Relaxed structures from a DFT study of the gas-phase ligand exchange RhF6 + Al(C2H5)3 → Rh(C2H5)F5 + Al(C2H5)2F

They can include metastable forms and fragments. Learned potentials proposed many of the starting structures.

A free molecule (2 C, 5 F, 5 H and 1 Rh atoms, quartet), relaxed in ωB97X-D3(BJ):
13
pbc="F F F"
Rh 0.063 0.132 1.352
C 0.369 0.473 -0.911
H -0.029 1.494 -0.915
H 1.462 0.4 -0.879
C -0.413 -0.614 -1.524
H -0.03 -1.614 -1.283
H -0.268 -0.454 -2.618
H -1.49 -0.542 -1.32
F 1.517 -0.956 1.153
F 0.081 0.213 3.227
F 1.173 1.637 1.361
F -1.037 -1.363 1.27
F -1.398 1.194 1.087

An intermediate (1 Al, 6 C, 6 F, 15 H and 1 Rh atoms, quartet), relaxed in ωB97X-D3(BJ):
29
pbc="F F F"
Rh -0.396 0.674 -2.979
F 0.269 -0.101 -4.533
F -2.07 0.648 -3.677
F -0.911 1.237 -1.001
F 0.098 2.315 -3.573
F 1.275 0.428 -1.84
F -0.638 -1.045 -1.9
Al 0.146 -0.141 -0.504
C 1.172 1.752 0.881
H 0.467 1.589 1.707
H 2.121 1.208 0.952
C 1.129 3.026 0.112
H 1.561 2.909 -0.894
H 0.108 3.418 0.012
H 1.737 3.791 0.634
C -1.931 -0.719 0.838
H -2.517 -0.075 0.173
H -1.601 -0.262 1.78
C -2.143 -2.192 0.773
H -2.121 -2.558 -0.265
H -1.407 -2.75 1.37
H -3.146 -2.438 1.176
C 1.143 -1.422 0.596
H 2.172 -1.321 0.2
H 0.787 -2.404 0.235
C 1.166 -1.394 2.123
H 0.164 -1.53 2.558
H 1.564 -0.446 2.516
H 1.802 -2.198 2.532
